Computed values

r²SCAN predicts that La3Ni8Al (space group R3m) has a real part of the dielectric function at 633 nm of 2.5 and an imaginary part of the dielectric function at 633 nm of 25.
r²SCAN predicts that SrLa2Ta2N6 (space group I4/mmm) has a principal EFG component V<sub>zz</sub> at the Sr site of -4.03 ×10²¹ V/m², an EFG asymmetry parameter η at the Sr site of 0.00, a magnitude of C<sub>Q</sub>(Sr) of 29.7 MHz, a position of the highest-frequency peak in the strontium NQR spectrum of 4.95 MHz, a principal EFG component V<sub>zz</sub> at the La site of -14.8 ×10²¹ V/m² and an EFG asymmetry parameter η at the La site of 0.00.
r²SCAN gives Sc2Ni2Ge3 (space group Cmcm) an elastic stiffness C44 of 76.3 GPa, an elastic stiffness C55 of 87.1 GPa and an elastic stiffness C66 of 63.1 GPa.
r²SCAN gives PdPt2Au9 (space group P4/mmm) a worst-axis ρ<sub>0λ</sub> of 10.8 ×10⁻¹⁶ Ω m².
r2SCAN+rVV10 shifted to the HSE06 gap predicts that C<sub>21</sub>H<sub>18</sub>O<sub>7</sub> (space group P1, triclinic) has a refractive index at 589 nm in a direction 25° from the a axis of 1.59, a n (λ = 589 nm, E at 35° to b) of 1.98 and a refractive index at 18° from [001] at a wavelength of 589 nm of 2.94.
r²SCAN predicts that MgScTa2N4 (space group P2/m) has a minimum Ta–N interatomic distance of 2.17 Å, a minimum Mg–N interatomic distance of 2.19 Å and a minimum Sc–N interatomic distance of 2.22 Å.
r2SCAN+rVV10 predicts that lanthanum aluminum selenide (La<sub>3</sub>AlSe<sub>2</sub>) (space group Immm, orthorhombic) has an enthalpy of formation of -1.59 eV/atom.
r²SCAN gives CaYCo4P4 (space group P4/mmm) a number of electrons in occupied 4d states per Y atom of 2.3, a number of electrons in occupied 3d states per Co atom of 8.0, a barycentre of the filled part of the Co 3d band referenced to the Fermi energy of -2.26 eV, a number of electrons in occupied 3p states per P atom of 3.8 and a barycentre of the filled part of the P 3p band referenced to the Fermi energy of -5.02 eV.